Calculated properties

[ωB97M-V//r²SCAN+rVV10] amorphous SiO2 with a methylated surface, used as a model of SiOCH, having 2.8 Si-CH3 and 1.4 OH per square nanometer, inhibitor layer of bis(dimethylamino)dimethylsilane (bound by SiMe2(NMe2)2 + H* → SiC4H12N* + C2H7N), surface cell area 1.45 nm² (remark: r2SCAN+rVV10 missed its lab check on layers' densities and losses; another form might fill its gaps; one patch of a glass that a learned potential made; the slab may have a lower form): saturation density of molecules, until sites are exhausted or further molecules bind over 0.5 eV more weakly than the first = 0.7 molecules per nm²